Calculated properties

| crystal | case | method | remark | result |
|---|---|---|---|---|
| hydroxylated hexagonal La2O3(0001) surface with 10.0 OH/nm² | reaction O-ZrCl3* + H2O → O-ZrCl2(OH)* + HCl (co-reactant's ligand exchange; following O-H* + ZrCl4 → O-ZrCl3* + HCl; the grafted Zr is bonded to one O and two OH of the surface), 1.20 nm² cell | transition-state theory on RPBE//r2SCAN+rVV10 | r2SCAN+rVV10 missed its lab check on barriers; the barrier may be largely the molecule's release from another site | log10 of the rate constant of crossing the barrier in s⁻¹ (from the adsorbed state, 400 °C) 7.5 |
| amorphous SiO2 with a surface OH concentration of 4.1 per nm² | reaction O-H* + O-SiHMe2* → (O)2SiMe2* + H2 (later ligand exchange; following O-H* + SiH2Me2 → O-SiHMe2* + H2; the grafted Si is bonded to one O of the surface), 1.45 nm² cell | transition-state theory on ωB97M-V//r2SCAN+rVV10 | r2SCAN+rVV10 missed its lab check on barriers; one patch of a glass that a learned potential made | log10 of the rate constant of crossing the barrier in s⁻¹ (100 °C) -11.2; log10 of the rate constant of crossing the barrier in s⁻¹ (200 °C) -6.5; log10 of the rate constant of crossing the barrier in s⁻¹ (300 °C) -3.4; log10 of the rate constant of crossing the barrier in s⁻¹ (400 °C) -1.3 |
| AlN(10-10) with all top-layer Al and N atoms singly terminated by OH and H, respectively | etch step *Al + *OH + HF(g) + HF(g) → *Al-F + HF(g) + H2O(g) (HF turning OH into H2O, with a second HF as the proton's relay), 0.93 nm² cell | transition-state theory on RPBE//r2SCAN+rVV10 | not checked against measurements; the surface is metastable, as it has a lower form | log10 of the rate constant of crossing the barrier in s⁻¹ (from the adsorbed state, 25 °C) 3.6; log10 of the rate constant of crossing the barrier in s⁻¹ (from the adsorbed state, 250 °C) 7.1; log10 of the rate constant of crossing the barrier in s⁻¹ (from the adsorbed state, 600 °C) 9.0 |
| amorphous InGaZnO4 surface with 6.9 OH groups per square nanometer | reaction O-H* + ZrCp(NMe2)3 → O-Zr(C5H5)(NMe2)2* + HNMe2 (first ligand exchange), 1.16 nm² cell | transition-state theory on HSE06-D3(BJ)//r2SCAN+rVV10 | r2SCAN+rVV10 missed its lab check on barriers; a barrierless path may exist; a higher saddle may lie on the way; one patch of a glass that a learned potential made | log10 of the rate constant of crossing the barrier in s⁻¹ (from the adsorbed state, 100 °C) -2.5; log10 of the rate constant of crossing the barrier in s⁻¹ (from the adsorbed state, 200 °C) 0.7; log10 of the rate constant of crossing the barrier in s⁻¹ (from the adsorbed state, 300 °C) 2.8; log10 of the rate constant of crossing the barrier in s⁻¹ (from the adsorbed state, 400 °C) 4.3 |
| clean Ge(001)-2×1 | reaction H2Se(g) → SeH* + H* (dissociative adsorption) at the two atoms of one dimer (bare Ge and bare Ge), 2.56 nm² cell | transition-state theory on HSE06-D3(BJ)//r2SCAN+rVV10 | r2SCAN+rVV10 missed its lab check on barriers | log10 of the rate constant of crossing the barrier in s⁻¹ (from the adsorbed state, 300 °C) 10.5; log10 of the rate constant of crossing the barrier in s⁻¹ (from the adsorbed state, 400 °C) 10.8; log10 of the rate constant of crossing the barrier in s⁻¹ (from the adsorbed state, 500 °C) 11.0 |
| bare W(110) | reaction F* + H* → HF (ligand's removal by adsorbed hydrogen; following HF → F* + H*), 1.13 nm² cell | transition-state theory on rev-vdW-DF2//r2SCAN+rVV10 | not checked against measurements; the products lie above the transition state | log10 of the rate constant of crossing the barrier in s⁻¹ (100 °C) -8.7; log10 of the rate constant of crossing the barrier in s⁻¹ (200 °C) -4.1; log10 of the rate constant of crossing the barrier in s⁻¹ (300 °C) -1.0; log10 of the rate constant of crossing the barrier in s⁻¹ (400 °C) 1.1 |
| H-covered Si(001)-2×1, strained by +1.5% in its plane | reaction Si3H8(g) + H* → SiH3* + Si2H6(g) (exchange with a surface group; the molecule's Si atom gives one of its own H atoms to the leaving group, and takes the surface's) at a surface Si atom, 2.44 nm² cell | transition-state theory on ωB97M-V//r2SCAN+rVV10 with a CCSD(T) cluster correction | not checked against measurements | log10 of the rate constant of crossing the barrier in s⁻¹ (from the adsorbed state, 800 °C) 3.5; log10 of the rate constant of crossing the barrier in s⁻¹ (from the adsorbed state, 1000 °C) 5.0 |
| 2×2 In adatom structure of clean InN(0001) | reaction PH3(g) → PH2* + H* (dissociative adsorption; PH2 goes to the In rest atom and H to the In adatom) at an adatom and the nearest rest atom (bare In and bare In), 1.30 nm² cell | transition-state theory on rev-vdW-DF2//r2SCAN+rVV10 | r2SCAN+rVV10 missed its lab check on barriers; its electronic state is in doubt; the surface has already gained unpaired spins | log10 of the rate constant of crossing the barrier in s⁻¹ (from the adsorbed state, 400 °C) 8.5; log10 of the rate constant of crossing the barrier in s⁻¹ (from the adsorbed state, 550 °C) 9.3; log10 of the rate constant of crossing the barrier in s⁻¹ (from the adsorbed state, 700 °C) 9.8 |
| otherwise clean GaN(10-10) surface | reaction C2H5* + H* → C2H6(g) (recombinative desorption) at two top atoms that face each other across a trough (Ga-C2H5 and N-H), 1.32 nm² cell | transition-state theory on RPBE//r2SCAN+rVV10 | r2SCAN+rVV10 missed its lab check on barriers; this method's largest rise lies between other states | log10 of the rate constant of crossing the barrier in s⁻¹ (from the start of the path, 700 °C) 5.8; log10 of the rate constant of crossing the barrier in s⁻¹ (from the start of the path, 900 °C) 7.1; log10 of the rate constant of crossing the barrier in s⁻¹ (from the start of the path, 1100 °C) 7.9 |
| β-Si3N4(0001) with 6.0 NH2 and 6.0 NH per nm² | reaction N-SiH2(SiH3)* + NH3 → N-SiH2(NH2)* + SiH4 (co-reactant's ligand exchange; following N-H* + Si3H8 → N-SiH2(SiH3)* + SiH4; the grafted Si is bonded to one NH of the surface), 1.50 nm² cell | transition-state theory on r2SCAN+rVV10 | this method missed its lab check on barriers | log10 of the rate constant of crossing the barrier in s⁻¹ (from the adsorbed state, 300 °C) 1.5; log10 of the rate constant of crossing the barrier in s⁻¹ (from the adsorbed state, 400 °C) 3.0 |
| bare Ag(111) | reaction CoCp(CO)2 → Co(C5H5)(CO)* + CO* (dissociative adsorption), 1.15 nm² cell | transition-state theory on r2SCAN+rVV10 | this method missed its lab check on barriers | log10 of the rate constant of crossing the barrier in s⁻¹ (from the adsorbed state, 300 °C) 7.3; log10 of the rate constant of crossing the barrier in s⁻¹ (from the adsorbed state, 400 °C) 8.1 |
| otherwise adsorbate-free Si(001)-(2×1) slab containing rebonded SB steps | reaction Cl* + H* → HCl(g) (recombinative desorption) at the two atoms of the upper terrace's last dimer (Ge-Cl and Ge-H), 4.73 nm² cell | transition-state theory on r2SCAN+rVV10 | this method missed its lab check on barriers; a structure isn't fully relaxed; the products lie above the transition state; the saddle may be that of another motion; the steps were kept buckled, though a level form with spins is lower in some methods | log10 of the rate constant of crossing the barrier in s⁻¹ (400 °C) 0.8; log10 of the rate constant of crossing the barrier in s⁻¹ (600 °C) 4.0; log10 of the rate constant of crossing the barrier in s⁻¹ (800 °C) 6.0; log10 of the rate constant of crossing the barrier in s⁻¹ (1000 °C) 7.3 |
| pristine Re(0001) surface | reaction SiH2Cl2 → SiH2Cl* + Cl* (dissociative adsorption), 1.05 nm² cell | transition-state theory on RPBE//r2SCAN+rVV10 | r2SCAN+rVV10 missed its lab check on barriers; a lower path may exist | log10 of the rate constant of crossing the barrier in s⁻¹ (from the adsorbed state, 100 °C) 8.3; log10 of the rate constant of crossing the barrier in s⁻¹ (from the adsorbed state, 200 °C) 9.3; log10 of the rate constant of crossing the barrier in s⁻¹ (from the adsorbed state, 300 °C) 10.0; log10 of the rate constant of crossing the barrier in s⁻¹ (from the adsorbed state, 400 °C) 10.5 |
| hydroxylated wurtzite ZnO(0001), with 5.6 bridging OH per nm² | reaction O-H* + SnCl4 → O-SnCl3* + HCl (first ligand exchange), 1.08 nm² cell | transition-state theory on rev-vdW-DF2//r2SCAN+rVV10 | r2SCAN+rVV10 missed its lab check on barriers; other bonds change too; the polar slab has an unscreened field; the products lie above the transition state | log10 of the rate constant of crossing the barrier in s⁻¹ (from an intermediate, 100 °C) -3.7; log10 of the rate constant of crossing the barrier in s⁻¹ (from an intermediate, 200 °C) 0.0; log10 of the rate constant of crossing the barrier in s⁻¹ (from an intermediate, 300 °C) 2.4; log10 of the rate constant of crossing the barrier in s⁻¹ (from an intermediate, 400 °C) 4.0 |
| otherwise clean InAs(110) surface | reaction Cl* + H* → HCl(g) (recombinative desorption) at two top atoms that face each other across a trough (In-Cl and As-H), 1.57 nm² cell | transition-state theory on RPBE//r2SCAN+rVV10 | r2SCAN+rVV10 missed its lab check on barriers; the products lie above the transition state | log10 of the rate constant of crossing the barrier in s⁻¹ (400 °C) 9.5; log10 of the rate constant of crossing the barrier in s⁻¹ (550 °C) 10.0; log10 of the rate constant of crossing the barrier in s⁻¹ (700 °C) 10.4 |
| hydroxylated monoclinic-phase HfO2(-111) at 2.3 terminal plus 2.3 bridging OH per nm² | reaction O-H* + NbF5 → O-NbF4* + HF (first ligand exchange), 1.31 nm² cell | transition-state theory on r2SCAN+rVV10 | this method missed its lab check on barriers; other bonds change too; the products lie above the transition state | log10 of the rate constant of crossing the barrier in s⁻¹ (from the adsorbed state, 100 °C) -1.1; log10 of the rate constant of crossing the barrier in s⁻¹ (from the adsorbed state, 200 °C) 1.9; log10 of the rate constant of crossing the barrier in s⁻¹ (from the adsorbed state, 300 °C) 3.8; log10 of the rate constant of crossing the barrier in s⁻¹ (from the adsorbed state, 400 °C) 5.1 |
| otherwise clean Si(001)-2×1 in which one C atom sits in the nearest like top site that has no bond to the site | reaction SiH2Cl* → SiH2* + Cl* (decomposition of an adsorbed fragment; the group's Cl moves to a surface Si atom that is three or more bonds from its site, and its Si atom bonds to a surface Si atom that is two bonds from its site) at the two atoms of one dimer (Si-SiH2Cl and Si-Cl), 2.36 nm² cell | transition-state theory on RPBE//r2SCAN+rVV10 | r2SCAN+rVV10 missed its lab check on barriers; a state with two lone dangling bonds may have a lower, spin-polarized form; the reference surface relaxed to a lower form | log10 of the rate constant of crossing the barrier in s⁻¹ (400 °C) 6.1; log10 of the rate constant of crossing the barrier in s⁻¹ (600 °C) 7.5; log10 of the rate constant of crossing the barrier in s⁻¹ (800 °C) 8.3; log10 of the rate constant of crossing the barrier in s⁻¹ (1000 °C) 8.9 |
| α-Al2O3(0001) bearing 15.3 bridging OH per nm² (hydroxylated) | reaction O-H* + TiF4 → O-TiF3* + HF (first ligand exchange), 1.37 nm² cell | transition-state theory on rev-vdW-DF2//r2SCAN+rVV10 | r2SCAN+rVV10 missed its lab check on barriers | log10 of the rate constant of crossing the barrier in s⁻¹ (from the adsorbed state, 100 °C) 9.2; log10 of the rate constant of crossing the barrier in s⁻¹ (from the adsorbed state, 200 °C) 9.9; log10 of the rate constant of crossing the barrier in s⁻¹ (from the adsorbed state, 300 °C) 10.4; log10 of the rate constant of crossing the barrier in s⁻¹ (from the adsorbed state, 400 °C) 10.7 |
| TiN(111) with a full monolayer of NH in the next-layer N positions | reaction N-H* + TiBr4 → N-TiBr3* + HBr (first ligand exchange), 0.93 nm² cell | transition-state theory on rev-vdW-DF2//r2SCAN+rVV10 | r2SCAN+rVV10 missed its lab check on barriers; a higher saddle may lie on the way; a lower path may exist | log10 of the rate constant of crossing the barrier in s⁻¹ (from the adsorbed state, 400 °C) 4.4 |
| pristine Cu(111) surface | reaction C5H5* → C5H4* + H* (ligand's decomposition on a metal; following CpH → C5H5* + H), 0.88 nm² cell | transition-state theory on RPBE//r2SCAN+rVV10 | - | log10 of the rate constant of crossing the barrier in s⁻¹ (100 °C) -10.9; log10 of the rate constant of crossing the barrier in s⁻¹ (200 °C) -5.9; log10 of the rate constant of crossing the barrier in s⁻¹ (300 °C) -2.5; log10 of the rate constant of crossing the barrier in s⁻¹ (400 °C) -0.2 |